Calculated properties

tetragonal Ni2KPBr (I4mm), 1 GPa
functional: TPSS
density of states within about 0.2 eV of the Fermi level: 0.678 states/eV per atom

hexagonal vanadium selenide (VSe) (P6_3mc)
functional: LDA
remark: doubtful: it includes the strain energy of another functional's geometry
formation energy: -0.08 eV per atom

orthorhombic titanium platinum palladium silicide (Ti2PtPdSi2) (Pmn2_1), +2% isotropic strain within the (100) plane
functional: PBE
calculated band gap: 0.00 eV

tetragonal cesium sodium lead bromide (CsNaPb2Br6) (P4/mmm)
functional: HSE06@PBE
calculated band gap: 2.14 eV

tetragonal H2S (P4_2nm)
functional: rSCAN
remark: doubtful
hole mass (harmonic mean over directions): 1.296 m_e

tetragonal intermetallic GdOs4Sn6 (I-42m)
functional: PBE+U
formation energy: -0.06 eV per atom

tetragonal Ga2InB2N5 (I-4m2)
functional: PBEsol
static dielectric constant: 14.3

monoclinic zirconium tin sulfide (ZrSnS4) (C2/m)
functional: PBE
density of states within about 0.2 eV of the Fermi level: 0.102 states/eV per atom

orthorhombic strontium calcium ruthenium oxide (SrCaRu2O6) (Imm2), uniaxial [100] strain of +1%
functional: WC
magnetic moment: 0.36 μB per atom

trigonal intermetallic NiIn (P3m1), with the lattice vectors of AgIn
functional: PBE
mean distance to the nearest neighbour: 2.549 Å
mean distance from the Ni site to its 12 nearest neighbours: 2.868 Å

antiperovskite GaMn3C, ferromagnetic
functional: PBEsol
calculated band gap: 0.00 eV

monoclinic SnGeSi2O8 (P2/m), under biaxial strain of +2.4% in the (001) plane, other dimensions fixed
functional: MACE-MPA-0+D3(BJ) (machine-learned potential)
energy relative to the unstrained cell: 18.61 meV/atom
mean in-plane stress, positive in tension: 12.63 GPa

rhombohedral Sb (R-3m), +2.25% biaxial strain in the (0001) plane, other dimensions held
functional: PBEsol
lowest optical phonon at the zone centre (negative if imaginary): 83.16 cm⁻¹

CaC2-II (C2/c)
functional: LDA
energy relative to the I4/mmm structure: -5.93 meV/atom

Li2TaNbO6 (R3), R3 order with 100% unlike pairs
functional: MACE-MPA-0+D3(BJ) (machine-learned potential)
energy relative to the R3 order with 25% unlike pairs: -43.20 meV/atom

hafnium zirconium oxide (HfZrO4), 2D sheet, uniaxially strained in-plane by -1%, normal to a shortest lattice vector
functional: PW91
electron affinity: 3.66 eV